According to GGA-PBE, Bi2Se3 in Pnma has a mean electron effective mass of 0.27 electron masses. In the lab, Bi2Se3 (trigonal, R-3m) shows an electron mass of 0.15 m_e (density-of-states).